First-principles data

formula & system & functional & remark & energy of the +1/0 transition level relative to the valence-band edge of SnO [eV] & energy of the +1/-1 transition level relative to the valence-band edge of SnO [eV] & energy of the 0/-1 transition level relative to the valence-band edge of SnO [eV] \\
\hline
O vacancy with added F near the interface of amorphous Al$_{2}$O$_{3}$ on SnO(001) & 1.1 Å into the a-Al$_{2}$O$_{3}$ from interface 1 & HSE06+D3(BJ) & one site in one model; one charge is only metastable; includes a wider rearrangement of the stack; this method missed its lab check & 1.77 & 0.47 & -0.83 \\